Computed values

With r2SCAN+rVV10, we obtain for a Si atom (in C7H18NSi, which has no bond to the surface; bonded to N and 3 C) of reacted trimethyl(pyrrolidino)silane (turned into C7H18NSi (with H from the slab, with no bond to the surface)) on am-SiO$_2$ with a surface OH concentration of 4.1 per nm² (θ = 0.69 nm⁻²) (remark: one small patch, and a learned potential made the glass; the surface is metastable, as it has a lower form; other products may be lower) a silicon–nitrogen bond length of 1.82 Å, a d$_{min}$(Si–C) of 1.85 Å, a Si-C bond length (max) of 1.86 Å and a height along the surface normal, measured from the adsorbate-free slab's topmost heavy atom of 2.5 Å.